Computed values

According to DFT-r2SCAN, monoclinic (P21/c) Hf0.5Zr0.5O2 with Ti on 6.25% of the cation sites (clamped to the polar phase's (001) plane at -3% biaxial strain, in its own lowest orientation, one quasi-random Hf15Zr15Ti2O64 cell) (remark: not checked against measurements) has an average clamped static dielectric constant of 18.9, a static relative permittivity perpendicular to the film plane, strain held fixed, long axis along the normal and twofold axis lying in the plane of 16.0, an orientationally averaged ε_∞ of 4.86, a lowest principal clamped static permittivity ε^S of 15.4, an intermediate principal clamped static permittivity ε^S of 20.1 and a largest principal static dielectric constant at fixed strain of 21.2.
According to scalar-relativistic r²SCAN, the isolated neutral Sn–Ba diatomic system (lowest electronic state found, the interaction energy over the bare nuclei's repulsion) (remark: not checked against measurements) has a screening function φ(0.35 Å) of 0.0866, a screening function φ(0.4 Å) of 0.0692, a screening function φ(0.45 Å) of 0.0559, a screening function φ(0.5 Å) of 0.0457, a screening function φ(0.6 Å) of 0.0304 and a screening function φ(0.7 Å) of 0.0211.
At the DFT-HSE06 level, the Ca_Zr defect in monoclinic ZrO2 (P21/c) (in its lowest form at each charge) (remark: a doubtful state; not checked against measurements) shows a hydrostatic strain-induced shift in formation energy for charge state q = 0 at ΔV/V = -1.5% of 100 meV, a hydrostatic strain-induced shift in formation energy for charge state q = 0 at ΔV/V = +1.5% of -95 meV, a ΔE_form (-2% biaxial strain, (001) plane, q = 0) of 264 meV, a ΔE_form (+2% biaxial strain, (001) plane, q = 0) of -281 meV, a change in defect formation energy at -1% strain under uniaxial stress along [100], charge state 0 of 38 meV and a change in defect formation energy at +1% strain under uniaxial stress along [100], charge state 0 of -46 meV.
According to LAK on r²SCAN geometries, a Ga atom (bonded to 4 O at 1.80 to 1.86 Å) in amorphous indium gallium zinc oxide with an atomic ratio of In:Ga:Zn = 2:2:1 (defect-free, quenched sample 6) (remark: such values missed their lab check; a learned potential made the glass) has a ⁷¹Ga C_Q of -16.5 MHz.
At the r²SCAN+rVV10//rev-vdW-DF2 level, the dissociation of adsorbed H2O into adsorbed OH and H on Cu(111) (remark: not checked against measurements) shows a reaction energy with each species adsorbed separately of -0.28 eV.
According to rev-vdW-DF2, the deposition reaction W(C6H6)2 + Si2H6 → WSi2 + 6 C2H2 + 3 H2 (solid WSi2, all other species gaseous) (remark: this method missed its lab check, putting depositions too far uphill) has a reaction energy from total electronic energies of 10.31 eV, a reaction Gibbs energy at 200 °C with all gaseous species at partial pressures of 1 bar of 4.58 eV, a reaction Gibbs energy at 300 °C with all gaseous species at partial pressures of 1 bar of 3.52 eV and a reaction Gibbs energy at 400 °C with all gaseous species at partial pressures of 1 bar of 2.44 eV.
At the rev-vdW-DF2 level, BCl3 on clean W(110) (coverage 0.88 per nm², intact) (remark: the same calculation in r2SCAN+rVV10 missed its lab check; at best metastable, as a reacted form is lower in r2SCAN+rVV10) shows an electronic adsorption energy ΔE_ads, exothermic negative of -2.10 eV.
At the PBE0-D3(BJ)//ωB97X-D3(BJ) level, the gas-phase dissociative electron attachment e⁻ + AlMe2(SMe) → AlMe(SMe) + CH3⁻ (remark: not checked against measurements) shows an E_th (thermochemical, 0 K) of 3.41 eV.